According to PET-OMat-S (machine-learned potential), KGe6 (Cmcm, orthorhombic) has a mean atomic volume of 24.6 Å3/atom.
According to r2SCAN+D3(BJ), TaMoWReSe8 (Pmm2) has a mean atomic volume of 20.5 Å3/atom.